First-principles data

[PBEsol] CaCuAgSi₂ (calcium copper silver silicide) (space group No. 119): density of states within about 0.2 eV of the Fermi level = 0.286 states/eV per atom, shear modulus (Hill average) = 50.40 GPa, Young's modulus (Hill average) = 128.6 GPa, elastic constant C11 = 162.3 GPa, elastic constant C12 = 38.99 GPa, elastic constant C13 = 72.10 GPa
[rev-vdW-DF2] Ti-Nb-W-Ag compound TiNbWAg (space group No. 47): density of states within about 0.2 eV of the Fermi level = 0.893 states/eV per atom, mean Fermi velocity = 3.735 10⁵ m/s
[PBEsol] Ta3MoGe2C2 (space group P3m1): density of states within about 0.2 eV of the Fermi level = 0.391 states/eV per atom, shear modulus (Hill average) = 109.0 GPa, Young's modulus (Hill average) = 282.2 GPa, elastic constant C11 = 330.9 GPa, elastic constant C12 = 152.8 GPa, elastic constant C13 = 194.2 GPa
[PBEsol] Ti4CuC2Sb (space group P-6m2): density of states within about 0.2 eV of the Fermi level = 0.705 states/eV per atom
[LDA] Sr-La-Cu compound Sr₂LaCu (space group No. 99), with the lattice vectors of Ca₂LaCu: density of states within about 0.2 eV of the Fermi level = 1.222 states/eV per atom, mean Fermi velocity = 2.526 10⁵ m/s
[r²SCAN+rVV10] Ti2PdPtZn2In2 (space group P-4m2): density of states within about 0.2 eV of the Fermi level = 0.451 states/eV per atom
[PBEsol] SrCd₂As₂ (strontium cadmium arsenide) (space group No. 166): density of states within about 0.2 eV of the Fermi level = 0.062 states/eV per atom
[MS-PBEl] ordered Sn₀.₈₇₅Si₀.₁₂₅ (space group No. 160): density of states within about 0.2 eV of the Fermi level = 0.058 states/eV per atom
[MS2] Si4C3Ge (space group P-43m): density of states within about 0.2 eV of the Fermi level = 0.129 states/eV per atom
[TM] ordered Hf₀.₅Ti₀.₅B₂ (space group No. 191): density of states within about 0.2 eV of the Fermi level = 0.122 states/eV per atom
[PBEsol] AgAuO₂ (silver gold oxide) (space group No. 63) (remark: doubtful: it relaxed to a cell whose proportions differ from the given one's by over 8%): density of states within about 0.2 eV of the Fermi level = 0.111 states/eV per atom
[mBEEF] MgPt2Ni (space group Cmmm), +4.5% shear strain between [010] and [100]: density of states within about 0.2 eV of the Fermi level = 0.534 states/eV per atom, mean Fermi velocity = 4.876 10⁵ m/s, spin polarisation near the Fermi level = -36.01 %, largest spin moment on one atom = 0.906 μB, energy relative to the unstrained cell = 10.85 meV/atom, shear stress = 5.507 GPa